{"compound": "Cs₅AcTe₈", "space_group": "I4̄, no. 82", "method": "r2SCAN+rVV10", "atomic volume [Å³ per atom]": 47.9}
{"compound": "RaSr", "space_group": "Pm3̄m, no. 221", "method": "r2SCAN", "atomic volume [Å³ per atom]": 64.6}